Simulation summary

Q: What does r²SCAN give for monoclinic NaSbS2 (space group C2/c) (started as C2/c)?
A: The shortest distance from Na to another atom is 2.915 Å.